First-principles data

compound  symmetry  system  method  remark  result
tetragonal CoPd12In3  No. 123  neutral Pd vacancy (site 3 of 5), 32 atoms per supercell, pure elements as reference  MACE-MPA-0 (machine-learned potential)  -  formation energy 1.06 eV
cubic ScAgCuIn (110)  No. 216  13.8 Å thick film  MGGAC  -  work function 4.22 eV
orthorhombic In2AlGa2P3S3  No. 25  -  vdW-DF  -  energy of mixing from In2Ga3P3S3 and In2Al3P3S3 in the Pmm2 structure 8.597 meV/atom
monoclinic Ag4Zn2Ga5 (001)  No. 12  18.9 Å thick film  BEEF-vdW  -  work function 4.56 eV
monoclinic Bi2Sb4S4Te5  No. 8  -  vdW-DF-cx  doubtful: the gap is so narrow that the bands may be crossed or inverted  calculated smallest direct gap 0.036 eV
In5Ga2As7  R3m  -  LDA  -  calculated gap between filled and empty levels 0.000 eV
CsH2AsO4  Fdd2  -  GGA-PBEsol  doubtful  hole mass (harmonic mean over directions) 5.603 m_e
tetragonal MgTi2Pt2CuZn2  No. 115  neutral Cu antisite on the Ti site, 32 atoms per supercell, pure elements as reference  BEEF-vdW  doubtful: it includes the strain energy of another functional's geometry  formation energy 0.92 eV
Ta3Ti2V2C7  R-3m  -  optB88-vdW  -  density of states within about 0.4 eV of the Fermi level 0.367 states/eV per atom
Mn3Rh  -  (111) slab, ~8 Å thick, outermost Mn replaced by Ir  GGA-PBEsol  -  mean distance to the nearest neighbour 2.433 Å; height between the outermost atoms 6.314 Å; distance from a replaced site to the nearest atom of the rest of the film 2.512 Å
orthorhombic Y2ScInN4  No. 25  As on the N site (next to 3 In, 2 Sc and 1 Y), 1 of 16 replaced  HSE  doubtful: it includes the strain energy of another functional's geometry  substitution energy 2.44 eV
delafossite CuGaO2  R-3m  Mo substituting for Cu, 14.3% Mo  r²SCAN  -  lattice constant a 2.969 Å; lattice constant c 17.45 Å; mean distance from the doped site to its 2 nearest neighbours 2.068 Å; change in volume per atom 1.982 %